We ran GGA-PBEsol on the Ti-Ta-Ni compound TiTaNi (space group Fmmm) and found that its lowest optical phonon at the zone centre (negative if imaginary) is 97.28 cm⁻¹, its electron-phonon coupling constant λ is 0.625 and its electrons' mean free path at 300 K is 2.183 nm.